First-principles data

According to PET-MAD-S 1.6 (machine-learned potential), a sheet of ScTeCl has a lowest zone-center optical phonon frequency (negative if imaginary) of 125.5 1/cm.
According to revPBE, Li₄Cl₃Br [Cmmm] has an average electron effective mass of 0.45 mₑ.
According to SevenNet-0+D3(BJ) (machine-learned potential), BaSc₂ZrO₆ [P4/mmm] has a lowest zone-center optical phonon frequency (negative if imaginary) of -299.5 1/cm.
At the PBEsol+D3(BJ) level, Na₂Ba₂H₃F₃ [P4̄m2] shows an average volume per atom of 14 Å3/atom.